HSE predicts that an interstitial Mn atom in diamond cubic Si [Fd-3m, No. 227] (charge +2, spin 5/2, about Td symmetry, nucleus: Si with 4 Si at 2.36 to 2.43 Å and 1 Mn at 2.77 Å, 2.77 Å from the atom with the most spin, mean of 6 alike) (remark: the isotropic part lacks core polarization) has a smallest-magnitude principal value of the ²⁹Si hyperfine tensor of -2.23 MHz, a ²⁹Si principal hyperfine coupling constant (intermediate in magnitude) of -2.95 MHz and a ²⁹Si HF tensor principal value A_ii (largest in magnitude) of -5.90 MHz.